- AuLiTe4 (P2/c), (010) surface, 4.4 Å film: PET-OMat-S+D3(BJ) (machine-learned potential) surface energy γ 0.39 J/m^2
- PtCu2(100) slab (I4/mmm), 6.9 Å thick: GGA-PBE (remark: doubtful: it includes the strain energy of another functional's geometry) surface energy γ 1.64 J/m^2
- Sc2BiO4Br(101) slab (P4/mmm), 7.2 Å thick: HSEsol VBM depth below vacuum 6.12 eV
- TiSi (titanium monosilicide) (Cmmm), (100) slab, 5.4 Å thick: GGA-PBE (remark: doubtful: it includes the strain energy of another functional's geometry) surface energy γ 1.48 J/m^2